Calculated properties

At the r²SCAN level, Ca3Ag6Sn4Si2 (space group C2/m) shows a D_calc of 6.329 g/cm³, a mean nearest-neighbor separation of 2.741 Å, a unit-cell parameter a of 11.27 Å, a unit-cell parameter b of 6.368 Å, a lattice parameter c of 11.01 Å and an angle β between the conventional lattice vectors a and c of 120.5 °.
At the HSE level, Sr3CaAu2O4Cl2 (space group Pm) shows a D_calc of 5.360 g/cm³, a mean nearest-neighbor separation of 2.302 Å, a unit-cell parameter a of 6.874 Å, a unit-cell parameter b of 3.964 Å, a lattice parameter c of 9.727 Å and an angle β between the conventional lattice vectors a and c of 103.6 °.
According to r²SCAN, CuAgIn2Te4 (space group Pm) has a D_calc of 5.893 g/cm³, a mean nearest-neighbor separation of 2.684 Å, a mean separation ⟨d⟩ between copper and its 4 closest neighbors of 2.604 Å and a mean separation ⟨d⟩ between silver and its 4 closest neighbors of 2.777 Å.
According to r²SCAN, Rh4CuNi3Al4 (space group Amm2) has a D_calc of 6.945 g/cm³, a mean nearest-neighbor separation of 2.439 Å, a unit-cell parameter a of 5.379 Å, a unit-cell parameter b of 8.693 Å, a lattice parameter c of 7.763 Å and a mean separation ⟨d⟩ between copper and its 10 closest neighbors of 2.758 Å.
At the r²SCAN level, Sr4MgIn3 (space group R-3m) shows a D_calc of 4.396 g/cm³, a mean nearest-neighbor separation of 3.491 Å, a unit-cell parameter a of 5.769 Å, a lattice parameter c of 28.28 Å and a mean separation ⟨d⟩ between strontium and its 8 closest neighbors of 3.535 Å.
According to HSE, Ta2NbVO10 (space group Pm) has a D_calc of 4.684 g/cm³, a mean nearest-neighbor separation of 1.808 Å, a unit-cell parameter a of 5.639 Å, a unit-cell parameter b of 6.557 Å, a lattice parameter c of 6.390 Å and an angle β between the conventional lattice vectors a and c of 92.73 °.
According to r²SCAN, InGaB2As3Sb (space group P1) has a D_calc of 5.650 g/cm³, a mean nearest-neighbor separation of 2.232 Å, a unit-cell parameter a of 6.650 Å, a unit-cell parameter b of 7.561 Å, a lattice parameter c of 7.808 Å and a mean separation ⟨d⟩ between indium and its 4 closest neighbors of 2.610 Å.
According to r²SCAN, Pd2Au8InSn (space group P-1) has a D_calc of 15.77 g/cm³, a mean nearest-neighbor separation of 2.816 Å, a unit-cell parameter a of 5.250 Å, a unit-cell parameter b of 6.315 Å, a lattice parameter c of 7.063 Å and a mean separation ⟨d⟩ between indium and its 12 closest neighbors of 2.933 Å.
According to HSE, Fe4Sb4Se3S (space group P1) has a D_calc of 7.869 g/cm³, a mean nearest-neighbor separation of 2.359 Å, a unit-cell parameter a of 6.056 Å, a unit-cell parameter b of 6.100 Å, a lattice parameter c of 6.100 Å and a mean separation ⟨d⟩ between selenium and its 3 closest neighbors of 2.321 Å.
At the r²SCAN level, PbCd3Se4 (space group Cm) shows a D_calc of 6.066 g/cm³, a mean nearest-neighbor separation of 2.674 Å, a unit-cell parameter a of 15.57 Å, a unit-cell parameter b of 4.418 Å, a lattice parameter c of 7.185 Å and an angle β between the conventional lattice vectors a and c of 107.6 °.
At the r²SCAN level, BaSrPd2Pb6 (space group Amm2) shows a D_calc of 9.408 g/cm³, a mean nearest-neighbor separation of 2.925 Å, a unit-cell parameter a of 7.172 Å, a unit-cell parameter b of 7.185 Å, a lattice parameter c of 11.52 Å and a mean separation ⟨d⟩ between strontium and its 17 closest neighbors of 3.851 Å.
At the HSE level, Fr3CsH4O4 (space group P1) shows a D_calc of 5.851 g/cm³, a mean nearest-neighbor separation of 1.666 Å, a unit-cell parameter a of 6.400 Å, a unit-cell parameter b of 6.420 Å, a lattice parameter c of 6.421 Å and a mean separation ⟨d⟩ between francium and its 11 closest neighbors of 3.277 Å.